Simulation summary

## monoclinic BaTe4O9 (C2/c, monoclinic), point defect H_i
r²SCAN with HSE06 band edges results
transition level above valence band (+1/-1): 2.60 eV
transition level below conduction band (+1/-1): 1.70 eV